clean Ru(0001), reaction HfCl4 → HfCl3* + Cl* at a full inhibitor layer of diethyl disulfide (bound by Et2S2 → 2 C2H5S*; 2.5 per nm²), less one molecule per cell,, 1.57 nm² cell, gas at 10 Pa by transition-state theory on optB88-vdW//r2SCAN+rVV10 (remark: not checked against measurements; from a constrained structure, not a true saddle; the inhibitors move aside, over an unknown barrier; the product can fall back, so it assumes a further step that takes 1 s; with estimated vibrations) => log10(net TOF / s⁻¹) at 150 °C, without competing reactions -0.3, log10(net TOF / s⁻¹) at 250 °C, without competing reactions -0.1, log10(net TOF / s⁻¹) at 350 °C, without competing reactions 0.0
free-standing 2H-MoTe2 monolayer with O replacing one Te atom and a neighbouring Te atom missing from the same plane by r2SCAN+rVV10 (remark: not checked against measurements) => pair binding energy (neutral defects, isolated defects minus complex) 0.08 eV
a single Cu adatom on Co(0001) under 1.5% of biaxial compression by RPBE => minimum adatom–Co distance at the TS of the lowest-barrier hop 2.38 Å, height h at the TS of the most favorable hop, above the top atom of the clean surface 1.97 Å, QTAIM (Bader) charge at the saddle point of the lowest-barrier hop 0.02 e, absolute value of the Hirshfeld-projected spin moment on the adatom, easiest-hop TS 0.06 μB
the gas-phase dissociation LaCl2(NMe2)⁻ → LaCl(NMe2) + Cl⁻ by ωB97M-V//ωB97X-D3(BJ) (remark: not checked against measurements) => dissociation energy at 0 K 2.73 eV
CdTe (F-43m), intrinsic stacking fault on (111), under 2% compressive biaxial strain in the plane by HSE06 on r2SCAN geometries (remark: not checked against measurements) => fault energy per unit area 7.2 mJ/m²
TS of the protolysis SiBr4(g) + CH3OH(g) → SiBr3OCH3(g) + HBr(g), singlet path by ωB97X-D3(BJ) => r_Si–Br (breaking bond) 2.78 Å, Mayer bond order of the scissile silicon–bromine bond 0.50, r_H–O (breaking bond) 1.07 Å, Mayer bond order of the scissile hydrogen–oxygen bond 0.63, incipient Si–O bond distance 1.76 Å, Mayer bond order (MBO) of the Si–O bond being formed 0.87
Re(0001) with a terrace F coverage of 3.8 nm⁻², etch step *ReF5 + *F → ReF6(g) (the Re is an adatom, and takes F from the terrace), 1.05 nm² cell by transition-state theory on rev-vdW-DF2//r2SCAN+rVV10 (remark: not checked against measurements; a higher saddle may lie on the way; the products lie above the transition state) => log10 of the rate coefficient for barrier crossing in s⁻¹ at 25 °C -5.2, log10 of the rate coefficient for barrier crossing in s⁻¹ at 250 °C 2.5, log10 of the rate coefficient for barrier crossing in s⁻¹ at 600 °C 6.6
Mo–(cyclic CCHCHCHCH) fragment on the Mo(110) surface by rev-vdW-DF2 => net Bader charge of the adsorbate -0.98 e, Δφ on adsorption at 1.12 nm² per adsorbate -0.62 eV, highest harmonic vibrational frequency of the adsorbate 3072 cm⁻¹
Al2SiO5 layer on the (0001) surface of GaN, O atom (bonded to 2 Al at 1.82 to 1.83 Å and 1 Ga at 1.90 Å; 0.9 Å into the amorphous Al2SiO5 from the interface at the Ga face (0001) of GaN) in a stack by PBEsol ΔSCF on HSE06 geometries (remark: atoms' shifts narrowly missed their lab check; one small model of the interface) => core-level shift (CLS) of O 1s from its mean binding energy at interior sites of the amorphous Al2SiO5 -0.45 eV, O 1s XPS shift (initial-state part, referenced to the average peak position inside the amorphous Al2SiO5 film) 0.19 eV, final-state part of the O 1s CLS (vs. a-Al2SiO5 interior mean) -0.64 eV
Si dangling bond back-bonded to two Si and one O near the HfSiO4/Si(001) interface, 0.6 Å into the Si from interface 2, the lower (001) face of Si against HfSiO4 by HSE06 (remark: one site in one model) => net spin moment of the cell at charge +1 0.00 μB, shortest bond distance from the Si atom, to a neighbouring O, charge state +1 1.606 Å, IAO-based partial atomic charge on Si at total charge +1 0.82 e
reduced-density amorphous InGaZnO4 (ρ = 5.24 g cm⁻³), In atom (bonded to 5 O; 2.76 Å from the defect) at interstitial H (charge +1; as a hydroxyl; nearest metals In at 2.8 Å, Zn at 2.9 Å, In at 3.0 Å, Zn at 3.0 Å and In at 3.1 Å) by HSE06 on r2SCAN geometries (remark: such values missed their lab check, which had only other elements; a learned potential made the glass; includes a lasting rearrangement of the glass) => C_Q(¹¹⁵In) 193 MHz
Si2N2O (Cmc21), vacancy–vacancy defect pair (V_N–V_Si), charge +1, spin 1, about C1 symmetry, nucleus: N with 2 Si at 1.72 Å, with the most spin by r2SCAN on HSE06 geometries (remark: in a test radical the isotropic part was over 25% off the all-electron value) => isotropic ¹⁴N hfcc 24.7 MHz, axial part b of the ¹⁴N hyperfine interaction (A∥ = a_iso + 2b) 19.5 MHz
the gas-phase reaction MoH(NMe2)3 → Mo(NMe2)2 + HNMe2 by transition-state theory on ωB97M(2)//PBE0-D3(BJ) (remark: not checked against measurements; the saddle lies below the separated products; a ground state's spin is unsure; the products need a change of spin) => log10 k∞ (s⁻¹) at 200 °C -5.6, log10 k∞ (s⁻¹) at 300 °C -2.3, log10 k∞ (s⁻¹) at 400 °C -0.1
the gas-phase ligand exchange NbF5 + Al(CH3)3 → Nb(CH3)F4 + Al(CH3)2F by PBE0-D3(BJ)//ωB97X-D3(BJ) (remark: not checked against measurements) => ΔrH(298 K) -40.7 kJ mol⁻¹
non-crystalline In–Ga–Zn oxide with [In]:[Ga]:[Zn] = 5:1:3, O atom (bonded to 2 In and 2 Zn; 3.16 Å from the defect) at interstitial H (charge +1; as a hydroxyl; nearest metals Zn at 2.4 Å, In at 2.7 Å, In at 2.9 Å, In at 2.9 Å and In at 2.9 Å) by LAK on r2SCAN geometries (remark: such values missed their lab check; a learned potential made the glass; includes a lasting rearrangement of the glass) => C_Q(¹⁷O) 1.95 MHz
adsorbate-free Si0.5Ge0.5(001)-(2×1) with its in-plane lattice constrained to that of Si (−2.0%), reaction BH3(g) → BH2* + H* (dissociative adsorption) at the two atoms of one dimer (bare Ge and bare Ge), 2.36 nm² cell by r2SCAN+rVV10 (remark: one random arrangement of the alloy) => d_B-Ge (new bond, final state) 1.97 Å, d_H-Ge (new bond, final state) 1.54 Å
gaseous Ir(C5Me5)(CO)2 by PBE0-D3(BJ) => shortest Ir-C distance, centre to ligand 1.843 Å, max. Ir-C bond length (central atom to ligand) 2.278 Å, partial charge on the central Ir from IAO population analysis 0.62 e, Bader charge of the central Ir atom 0.53 e
S_Co substitution at the Σ11 (113)[1-10] STGB in CaF2-type CoSi2, 1.07 solute atoms per nm² by PBEsol (remark: not checked against measurements) => most-stable-site segregation energy, bulk CoSi2 same-site reference, negative when bound -0.74 eV
BN (F-43m), interstitial H, charge +1, no free-carrier scattering by r2SCAN + T-matrix and Boltzmann transport (remark: this method missed its lab check on dopants that give free carriers; the defect's scattering is probably a little low; rough, as an atom is too loosely held to be harmonic) => defect concentration giving ΔκL/κL,0 = −10% at 300 K 7.8e+18 cm^-3, defect concentration giving ΔκL/κL,0 = −50% at 300 K 1.4e+20 cm^-3
amorphous In-Ga oxide (In:Ga = 3:1), O atom (bonded to 3 In; 2.65 Å from the defect) at an O vacancy (charge +2; the missing O was bonded to 3 In and 1 Ga; nearest metals Ga at 1.9 Å, In at 2.3 Å, In at 2.5 Å, In at 2.5 Å and In at 3.4 Å) by r²SCAN (remark: not checked against measurements; a learned potential made the glass; includes a lasting rearrangement of the glass; without the cell's charged background, about 0.2 eV higher per unit of positive charge; with the core hole its sign may differ) => initial-state oxygen 1s core-electron binding energy minus its mean value in the film without defects 0.01 eV, initial-state chemical shift of the O 1s XPS binding energy from the same atom's defect-free value 0.41 eV
the aqueous cleavage of the Ge-Ge bond of GeH3-GeH3 (a cluster model of germanium) by HF, 3 further explicit waters, etchant at 1 mol/L, direct path with no adduct by LC-ωPBE-D3(BJ)/SMD//B3LYP-D4 (remark: this method missed its lab check; ωB97M-V's barriers for Ge and SiGe are far above those from measured etch rates) => ΔG‡ at 25 °C (maximum rise in G from the reactants or any prior minimum) 167.4 kJ mol⁻¹, lg(k/s⁻¹) per bond from Eyring theory at 25 °C and c(etchant) = 1 mol/L -16.5
alpha-quartz SiO2 (P3221), Sn–vacancy defect pair (Sn_Si–V_O), net spin 1 μB at charge -1 and 0 μB at charge -2 by r²SCAN (remark: the same atoms are lower as another defect; such values missed their lab check) => Franck–Condon shift dFC in charge state -1, from the geometry of charge state -2 1.24 eV, S (q = -1, from the q = -2 geometry) 45, energy of the effective phonon mode at charge -1, 1D configuration coordinate for the -1/-2 transition 22 meV, Franck–Condon shift dFC in charge state -2, from the geometry of charge state -1 1.25 eV, S (q = -2, from the q = -1 geometry) 41, energy of the effective phonon mode at charge -2, 1D configuration coordinate for the -1/-2 transition 24 meV
adsorbed O atoms on the Si-terminated IrSi(011) facet (b < a < c setting), 1.57 nm² cell by optB88-vdW//rev-vdW-DF2 (remark: not checked against measurements) => average formation energy per adsorbate with respect to O2 gas, 0.6 adsorbates/nm² -2.31 eV
gas-phase dissociative ionization e⁻ + n-C5H12 → nBu + CH3⁺ + 2 e⁻, parent molecule: pentane by r2SCAN-D4//ωB97X-D3(BJ) => thermochemical reaction threshold ΔE(0 K) 13.54 eV
B–C bond cleavage (BC* → B* + C*) on the Al termination of RuAl(100) by harmonic transition-state theory on rev-vdW-DF2 (remark: this method missed its lab check on barriers) => log10 of the forward rate constant in s⁻¹ at 200 °C -8.7, log10 of the forward rate constant in s⁻¹ at 300 °C -5.0, log10 of the forward rate constant in s⁻¹ at 400 °C -2.3, log10 of the reverse rate constant in s⁻¹ at 300 °C, per site at unit coverages 7.8
amorphous In2O3, O atom (bonded to 3 In; 2.86 Å from the defect) at interstitial H (charge -1; as H on metal; nearest metals In at 1.8 Å, In at 2.0 Å, In at 2.8 Å, In at 3.2 Å and In at 3.3 Å) by r²SCAN (remark: not checked against measurements; a learned potential made the glass; usually not the lowest form at this charge; without the cell's charged background, about 0.2 eV higher per unit of positive charge; with the core hole its sign may differ) => initial-state oxygen 1s core-electron binding energy minus its mean value in the film without defects -0.15 eV, initial-state chemical shift of the O 1s XPS binding energy from the same atom's defect-free value -0.12 eV
free-standing Hf0.5Zr0.5O2 slab (parent phase: polar orthorhombic Pca21, orientation: (001), cation layers: 6), polar axis c, Hf and Zr in alternate planes, with 2 × (O added as a peroxide) on each face per 26 Å² cell, faces named by its polarization as cut by PBEsol on r2SCAN+rVV10 geometries (remark: not checked against measurements; the film left that phase as it relaxed, and what it became depends on the search; rough, as the bare film leaves this phase) => adsorption energy per O atom as peroxide, relative to the bare film and O2 (negative if favorable) 0.169 eV
In_Al substitutional defect at the 180° DW on (10-10) in wz-AlN, the zigzag inversion boundary IDB*, charge 0, one defect per 93 Å² of wall by LDA on r2SCAN+rVV10 geometries (remark: not checked against measurements) => defect–domain-wall binding energy (positive = attractive) 0.002 eV, absolute value of the defect energy difference between the two domains 0.000 eV
Si-O bond breaking by H3PO4(aq) in SiO2 modeled as a Si(OSiH3)(OH)F-OSiH3 cluster, 3 further explicit waters, etchant at 1 mol/L, associative path by LC-ωPBE-D3(BJ)/SMD//B3LYP-D4 (remark: this method missed its lab check) => ΔG‡ at 25 °C (maximum rise in G from the reactants or any prior minimum) 54.9 kJ mol⁻¹, lg(k/s⁻¹) per bond from Eyring theory at 25 °C and c(etchant) = 1 mol/L 3.2
monoclinic HfO2 (P21/c), P on Hf's site, charge 0, spin 1/2, about C1 symmetry, nucleus: O with 3 Hf at 2.09 to 2.16 Å, 2.65 Å from the atom with the most spin by PBEsol on HSE06 geometries (remark: this charge is never the stable one) => isotropic ¹⁷O hyperfine constant A_iso -12.9 MHz, anisotropic part b of the ¹⁷O hyperfine interaction (A∥ = a_iso + 2b) -6.85 MHz, ¹⁷O CQ 0.74 MHz, net spin within the atom's Voronoi cell 0.050 electrons
gas-phase protolysis Rh(acac)(cod) + HCl → Rh(cod)Cl + Hacac, Hacac: acetylacetone (enol), acac: acetylacetonate, cod: 1,5-cyclooctadiene by ωB97X-D3(BJ) => bond length r(Rh–O) (reactant 1, reacting bond) 2.05 Å, Mayer bond index for the Rh-O bond that reacts in the first reactant 0.70, Hirshfeld charge of Rh in the first reactant 0.34 e, length of the reacting H–Cl bond in the second reactant 1.28 Å, Mayer bond order in reactant 2 of the H–Cl bond involved in the reaction 0.99
wurtzite CdS (P63mc), O interstitial (O_i), in the growth that favours it most, with chemical potentials relative to the elements of -1.98 eV for O by r2SCAN+rVV10 with HSE06 band edges (remark: a lower state may be missing; not checked against measurements) => energy of formation for net charge +1 with the electron chemical potential at the VBM 1.49 eV, energy of formation for net charge 0 with the electron chemical potential at the VBM 2.05 eV, energy of formation for net charge -1 with the electron chemical potential at the VBM 4.75 eV, energy of formation for net charge -2 with the electron chemical potential at the VBM 6.27 eV, defect formation energy at mid-gap 2.05 eV